Calculated properties

r²SCAN with HSE06 band edges run on amorphous hafnium silicate–crystalline W3AlC4 interface, interfacial oxygen 2 nm⁻² (remark: a learned potential made the glass; doubtful) finished: Schottky barrier Φp = 3.861 eV
r²SCAN+rVV10 run on hexagonal chromium antimonide (10-10)/orthorhombic sodium pentasulfide (110) finished: shortest film–substrate distance = 2.28 angstrom, potential step due to the interface dipole = 1.29 eV
r²SCAN+rVV10 run on hexagonal lanthanum (0001)/orthorhombic iron disilicide (110) finished: shortest film–substrate distance = 2.92 angstrom, potential step due to the interface dipole = -1.55 eV
HSE06+SOC run on interface of Sn0.0625Si0.9375 with Ge0.59375Si0.40625, (001) orientation, at the in-plane lattice constant of Si finished: ΔEc (Ge0.59375Si0.40625 relative to Sn0.0625Si0.9375) = 0.233 eV, ΔEv (Sn0.0625Si0.9375 relative to Ge0.59375Si0.40625) = -0.366 eV, calculated energy gap of Sn0.0625Si0.9375 = 0.846 eV, calculated energy gap of Ge0.59375Si0.40625 = 0.713 eV